compound  space group  case  functional  remark  result
BN  F-43m  Ni on B's site, charge -1, spin 1, about Cs symmetry, nucleus: N with 3 B at 1.49 to 1.51 Å and 1 Ni at 1.81 Å, 1.81 Å from the atom with the most spin  r²SCAN on HSE06 geometries  in a test radical the isotropic part was over 25% off the all-electron value  isotropic ¹⁴N hyperfine coupling a 5.62 MHz; axial ¹⁴N hyperfine coupling b (A∥ = a + 2b) 3.48 MHz
reaction Ru(dmbd)(CO)3* → Ru(dmbd)(CO)2* + CO* on Al-terminated RuAl(100) precovered with 6.2 CH3 per nm²  -  1.61 nm² cell, dmbd: 2,3-dimethylbutadiene  harmonic transition-state theory on optB88-vdW//rev-vdW-DF2  the same calculation in rev-vdW-DF2 missed its lab check on clean surfaces' barriers; the barrier may be too high, as the path starts above the reactants' lowest state; a lower path may have been missed; DFT didn't follow the whole path; may be too fast, as any rise to the separated fragments isn't counted  log10 of the forward rate constant in s⁻¹ (200 °C) -2.6; log10 of the forward rate constant in s⁻¹ (300 °C) -0.2; log10 of the forward rate constant in s⁻¹ (400 °C) 1.5; log10 of the reaction probability per collision from the gas (300 °C, if the layer doesn't block it) -11.3
CN adsorbed on the Si-terminated HfSi(210) surface (b < c < a)  -  -  rev-vdW-DF2  -  net Bader charge on the adsorbate -1.53 e; work function change on adsorption (one adsorbate per 1.07 nm²) 0.17 eV; highest harmonic wavenumber of the adsorbate 1407 cm-1
the reaction Ru(acac)2(CO)2* → Ru(acac)2(CO)* + CO* on Ru(0001) precovered with 5.0 O per nm²  -  1.59 nm² cell, acac: acetylacetonate  r²SCAN+rVV10//rev-vdW-DF2  the same calculation in rev-vdW-DF2 missed its lab check on clean surfaces' barriers  activation barrier from the adsorbed reactant 0.38 eV; energy of the transition state less that on the clean surface, both relative to the gas 0.54 eV
Ge(111), with one H on each top Ge atom, after replacing 4.8 H per nm² by F  -  removal of one surface atom as GeF2(g), 1.25 nm² cell  RPBE//r²SCAN+rVV10  not checked against measurements; an upper bound  removal energy (at the easiest site found, with any ligands taken from the surface) 1.79 eV
ordered Hf₀.₅Zr₀.₅O₂  Pc  La_Hf, polar orthorhombic phase, Hf and Zr in alternate (001) planes, charge +1, spin 1, about C1 symmetry, nucleus: Zr with 7 O at 2.03 to 2.28 Å, 8.3 Å from the atom with the most spin  PBEsol on HSE06 geometries  a lower, rearranged state exists; the defect's images may have set the spin's place; the isotropic part is numerically unsure by about 3 MHz; the isotropic part lacks core polarization  isotropic ⁹¹Zr hyperfine coupling a -3.98 MHz
wurtzite GaN  P63mc  Be on Ga's site next to a vacancy of Ga, net spin 1 μB at charge +1 and 0 μB at charge 0, in a metastable form at charge 0  DFT (r2SCAN)  the same atoms are lower as another defect; a lower electronic state was found; such values missed their lab check  relaxation energy (charge +1, from the geometry of charge 0) 0.55 eV; Huang Rhys factor (charge +1, from the geometry of charge 0) 12; effective phonon energy (charge +1, along the +1/0 configuration coordinate) 39 meV; relaxation energy (charge 0, from the geometry of charge +1) 0.57 eV; Huang Rhys factor (charge 0, from the geometry of charge +1) 12; effective phonon energy (charge 0, along the +1/0 configuration coordinate) 41 meV
wet-etch step in which aqueous F⁻ breaks the Si-O bond of the SiO₂ cluster model Si(OH)₂F-OSi(OH)₃  -  A-type (associative) path, +1 explicit H2O, 1 M etchant  DLPNO-CCSD(T)/CBS//B3LYP-D4 plus ωB97M-V/SMD solvation  this method missed its lab check; with so few waters the barrier may be far off  Gibbs energy barrier at 25 °C (largest rise from the reactants or any minimum reached first) 65.6 kJ/mol; log10 of the Eyring rate per bond in s⁻¹ (25 °C, 1 mol/L of etchant) 1.3
V_Ga near the SiO₂/GaN(11̄00) interface  -  1.5-Å depth into GaN relative to interface 2, bonded to 4 N atoms  hybrid DFT (HSE06)  one site in one model; not converged with the cell's size; this method missed its lab check  transition level above valence band of GaN (-2/-3) 2.67 eV; transition level below conduction band of GaN (-2/-3) 0.54 eV; transition level above valence band of amorphous SiO2 (-2/-3) 3.94 eV; transition level below conduction band of amorphous SiO2 (-2/-3) 3.53 eV
TiB₂  P6/mmm  AlB₂-type, uniaxial tension along [0001], other stress components relaxed  DFT (r2SCAN)  -  strain energy (at 15% tensile strain) 211.8 meV/atom; strain energy (at 17.5% tensile strain) 276.6 meV/atom; strain energy (at 20% tensile strain) 346.2 meV/atom; strain energy (at 22.5% tensile strain) 419.6 meV/atom; strain energy (at 25% tensile strain) 496.1 meV/atom
Cr atom inserted into amorphous Si₃N₄  -  q = +2 e, Fermi level in mid-gap, arithmetic mean over the global-minimum sites of the cells  r²SCAN+rVV10 on r²SCAN geometries  not checked against measurements; a learned potential made the glass; the guest binds to a flaw of the glass in some cells; the glass settled further in some cells  solution energy (against bulk Cr) 0.93 eV; solution energy (against a free Cr atom) -2.81 eV
reaction 2 Ni(EtCp)2(g) + 3 AlI3(g) + 5/2 H2(g) → Ni2Al3(s) + 4 cyclo[C(CHCH3)CHCHCHCH](g) + 9 HI(g)  -  -  optB88-vdW//rev-vdW-DF2  this method missed its lab check, putting depositions too far uphill  electronic reaction energy 8.38 eV; reaction free energy with each gas at 1 bar (200 °C) 3.86 eV; reaction free energy with each gas at 1 bar (300 °C) 3.09 eV; reaction free energy with each gas at 1 bar (400 °C) 2.31 eV
hexagonal La2O3  P-3m1  Co on La's site, charge 0, spin 2, about Cs symmetry, nucleus: La with 7 O at 2.37 to 2.83 Å, 3.95 Å from the atom with the most spin, mean of 2 alike  r²SCAN on HSE06 geometries  -  net spin on the atom (in its Voronoi cell) 0.005 electrons
fluorinated m-HfO₂(1̄11) slab with 18.3 F atoms per nm² of surface  -  Si atom (bonded to H and 3 C) of intact adsorbed SiHMe3, θ = 0.76 nm⁻²  PBEsol ΔSCF on r²SCAN+rVV10 geometries  its lab check passed, but had no case like this; the surface is metastable, as it has a lower form; a bond of the surface opens  core-level Si 2p3/2 binding energy (from the vacuum level of the adsorbate-free surface, calibrated to one measured line) 106.35 eV
clean Si(001)-2×1 whose outermost atomic layer is As  -  reaction Pb (adatom) + As (top layer) → Pb (top layer) + As (adatom) (incorporation of an adatom), 2.36 nm² supercell  HSE06-D3(BJ)//r²SCAN+rVV10  not checked against measurements  incorporation energy (negative if favourable) 1.18 eV
wurtzite AlN  P63mc  O on N's site next to Zr on Al's site, charge 0, spin 1, about Cs symmetry, nucleus: Al with 4 N at 1.87 to 1.91 Å, 2.9 Å from the atom with the most spin, mean of 2 alike  r²SCAN on HSE06 geometries  the ground state is unsure  quadrupole coupling eQVzz/h of ²⁷Al -2.41 MHz; net spin on the atom (in its Voronoi cell) 0.047 electrons